Calculated properties

According to HSE06 hybrid DFT, a neutral Hf vacancy in Hf2PdH2 (I4/mmm) (25-atom cell, from the pure elements) (remark: doubtful: it includes the strain energy of another functional's geometry) has a ΔEf of 1.41 eV. According to PET-OMat-S (machine-learned potential), a substitutional lead impurity at the tin site (Pb_{Sn}) in SnMnAg2S4 (#121) (sublattice concentration 1/4) has a substitutional energy of 0.78 eV. According to r2SCAN+D3(BJ)-ATM, the (010) face of strontium diiodide (#61) (thickness t = 22.7 Å) has an E_vac − E_CBM of 2.50 eV. According to rVV10, a 2D sheet of HfCu2Se3 (#11) (1L) has an electron effective mass of 0.26 m0. At the DFT (PBEsol) level, the (010) face of ordered Hg0.5Zn0.5Se0.5Te0.5 (#31) (thickness t = 8.7 Å) shows an E_vac − E_VBM of 5.00 eV. According to DFT (PBEsol), the (110) face of CoRuMgGe (#216) (thickness t = 6.3 Å) has a surface energy of 1.74 J/m². At the DFT (PBEsol) level, a neutral Si vacancy in TiRh2Si (I4/mmm) (32-atom cell, from the pure elements) shows a ΔEf of 2.37 eV. According to r2SCAN+rVV10, the (11-20) face of PdRbF6 (#166) (thickness t = 3.9 Å) has a surface energy of 0.20 J/m². According to HSE06 hybrid DFT, a substitutional aluminum impurity at the titanium site (Al_{Ti}) in A15 IrTi3 (sublattice concentration 1/24) has a substitutional energy of -0.65 eV. In experiments on Al0.40Ga0.60As (alloy, F-43m), the band gap is 1.92 eV (film, 296 K, band-edge photoluminescence peak energy, composition by AES). At the DFT-LDA level, the (100) surface of Ga3Al2As5 (I-4m2) (4.0 Å film) shows a calculated band gap of 1.78 eV. At the HSE06 hybrid DFT level, a substitutional phosphorus impurity at the sulfur site (P_{S}) (next to 4 Cd) in ordered Mg0.2Cd0.8S0.4Se0.6 (#8) (sublattice concentration 1/6) shows a substitutional energy of 2.81 eV. According to r2SCAN meta-GGA, Hf substituting for La in CaLa2Cu3 (P4/mmm) (1 in 8) has a unit cell dimension a of 3.569 Å, a c-axis length of 10.77 Å, an average distance from the impurity site to the 8 nearest atoms of 2.714 Å and an atomic volume change ΔΩ/Ω0 of -3.096 %. According to CHGNet 0.3.0+D3(BJ) (machine-learned potential), ordered Hf0.8Zr0.2Se2 (#12) has an average volume per atom of 24.1 A^3/atom. According to mBEEF, a substitutional strontium impurity at the lanthanum site (Sr_{La}) (next to 3 As and 3 Se) in La8As4PSe3 (#166) (sublattice concentration 1/16) has a D(E) averaged from about 0.4 eV below to about 0.4 eV above EF of 0.346 states/eV per atom. According to r2SCAN meta-GGA, YSn (P21/m) has a D(E) averaged from about 0.4 eV below to about 0.4 eV above EF of 0.516 states/eV per atom, a VRH shear modulus G of 37.36 GPa, an isotropic Young's modulus in the Voigt–Reuss–Hill (VRH) scheme of 95.04 GPa, a VRH Poisson's ratio of 0.272, an aggregate compressional wave velocity VP of 4.366 km s⁻¹ and a polycrystalline shear wave velocity of 2.443 km s⁻¹. At the SCAN level, Ir3Ca5O12 (#189) shows a D(E) averaged from about 0.4 eV below to about 0.4 eV above EF of 0.502 states/eV per atom.